Simulation summary

Na2Li2CaP2 (space group R-3m), on the lattice of Na2Li2SrP2
functional: HSE06
calculated minimum direct energy gap: 1.684 eV

TlGa2Al3As6 (space group P3m1)
functional: HISS
calculated minimum direct energy gap: 1.172 eV
mh* (harmonic average over directions): 0.229 mₑ

Be3MgSeTe3 (space group R3m), -1.6% uniaxial strain along [0001]
functional: HSE06
calculated minimum direct energy gap: 2.519 eV
strain energy per atom: 2.213 meV per atom
σ (uniaxial, tension positive): -1.888 GPa

Rb2LiScF6 (space group Fm-3m)
functional: M08-HX
calculated minimum direct energy gap: 12.61 eV